Al(111) with 25% of its top-layer atoms replaced by Ni by r2SCAN+rVV10 (remark: the clean slab's structure differs between functionals; the added element's arrangement is assumed) => d-band centre of top-layer Ni relative to the Fermi level -1.69 eV
gaseous NbCl4(NCO), name: tetrachloro(isocyanato)niobium by binary-encounter-Bethe (BEB) theory on G0W0 levels//ωB97X-D3(BJ) (remark: not checked against measurements) => total electron-impact ionization cross section at 12 eV 0.226 Å², total electron-impact ionization cross section at 15 eV 2.60 Å², total electron-impact ionization cross section at 20 eV 7.84 Å², total electron-impact ionization cross section at 30 eV 15.0 Å², total electron-impact ionization cross section at 50 eV 20.9 Å², total electron-impact ionization cross section at 70 eV 22.1 Å²